First-principles data

Compound	System	Functional	Remark	Result
orthorhombic (Pca2_1) Hf0.5Zr0.5O2(001) ferroelectric capacitor with W(110) electrodes at zero bias	8 cation planes thick, ordered alloy, bcc W strained to fit the film, abrupt single-domain model, polarization counted from cubic fluorite, with Nb in place of the metal of the electrode's first plane at its top interface, at the bottom electrode	r²SCAN+rVV10	this method missed its lab check; includes any change in the interface's bonding	change in the interfacial barrier EC − EF on ferroelectric switching (P away from minus toward the electrode) -0.57 eV; λ_eff of the electrode/film interface -0.044 Å
orthorhombic (Pca2_1) ZrO2(001) ferroelectric capacitor with W(110) electrodes at zero bias	8 cation planes thick, bcc W strained to fit the film, abrupt single-domain model, polarization counted from cubic fluorite, with 1/2 O removed and 1/2 F added for each outermost cation at its top interface, at the top electrode	LDA on r²SCAN+rVV10 geometries	the same calculation in r2SCAN+rVV10 missed its lab check; includes any change in the interface's bonding	change in the interfacial barrier EC − EF on ferroelectric switching (P away from minus toward the electrode) -0.12 eV
shorted FeCAP made of (001)-oriented Pca21 Hf0.5Zr0.5O2 and (111)-oriented, nitrogen-terminated TiN electrodes	8 cation planes thick, ordered alloy, rock-salt TiN strained to fit the film, abrupt single-domain model, polarization counted from cubic fluorite, with 1/2 O removed for each outermost cation at its top interface, at the top electrode	PBEsol on r²SCAN+rVV10 geometries	the same calculation in r2SCAN+rVV10 missed its lab check; an electrode reconstructed; includes any change in the interface's bonding	change in the interfacial barrier EC − EF on ferroelectric switching (P away from minus toward the electrode) -0.25 eV
(001)-oriented polar orthorhombic Hf0.5Zr0.5O2 film (space group Pca2_1) between two short-circuited RuAl(110) electrodes	8 cation planes thick, ordered alloy, CsCl-type RuAl strained to fit the film, abrupt single-domain model, polarization counted from cubic fluorite, with 1/2 N added for each outermost cation at its top interface, at the top electrode	TASK on r²SCAN+rVV10 geometries	the same calculation in r2SCAN+rVV10 missed its lab check; includes any change in the interface's bonding	change in the interfacial barrier EC − EF on ferroelectric switching (P away from minus toward the electrode) 0.40 eV